Simulation summary

orthorhombic ordered Cd₀.₅Hg₀.₅S₀.₅Se₀.₅ in Pmm2, no. 25 by SG4 → V/N 26.8 Å³ per atom
tetragonal Au1 Mg1 Zn2 in I4̄m2, no. 119 by r²SCAN → incompressibility 92 GPa
orthorhombic Au8 Ta1 Ti1 in Cmmm, no. 65 by r²SCAN → D_calc 17.25 g/cm³, mean distance to the closest neighbouring atom 2.856 Å, lattice parameter a 4.166 Å, b lattice parameter 20.04 Å, unit cell dimension c 4.161 Å, average nearest-neighbor distance at the 12-coordinate Ti site 2.863 Å
Ti4AuAsN2 in P-6m2 by r2SCAN+rVV10 → DOS within ~0.2 eV of EF 0.426 states/eV per atom
tetragonal Hf3 Nb1 Pd2 in P4mm, no. 99 by PET-OMat-S (machine-learned potential) → incompressibility 139 GPa
ZrPtSe2Te2 in Cm by r²SCAN → DOS within ~0.4 eV of EF 0.202 states/eV per atom
Ir6Zn3Al2Ga in Immm, +2.4% shear strain between [001] and [010] by SevenNet-l3i5 (machine-learned potential) → lowest optical-branch frequency at the BZ center (negative for an imaginary mode) 78.50 cm-1
rhombohedral ordered Cs₀.₈K₀.₂H in R3̄m, no. 166 by r²SCAN → lowest optical-branch frequency at the BZ center (negative for an imaginary mode) 25.73 cm-1, orientationally averaged electronic relative permittivity εr,∞ 2.848, long-wavelength index of refraction (isotropic average) 1.688, double refraction (ne − no) 0.005